First-principles data

| Compound | Space group | Functional | Remark | Result |
|---|---|---|---|---|
| Al4PAsSb2 | I-4 | PET-MAD-S 1.6 (machine-learned potential) | without LO-TO splitting | highest zone-center phonon frequency 385 cm⁻¹ |
| PbYZr | P4/nmm | optB88-vdW | - | density of states within about 0.4 eV of the Fermi level 0.836 states/eV per atom |